Computed values

Calculations on [Zn(C₂H₈N₂)(OH)(H₂O)₃]+ in water (octahedral, singlet, ligand bound by 2 amine N; ligand, in any protonation state: ethylenediamine) with B3LYP-D4/C-PCM with 12 explicit outer waters yield a Zn–N(ligand amine) distance (mean) of 2.163 Å, an average Zn–O distance to the hydroxo ligands of 2.013 Å, an average Zn–O_w bond distance of 2.255 Å, a number of solute–outer water hydrogen bonds with the solute as donor of 7 and a number of H-bonds accepted from outer-shell waters of 4.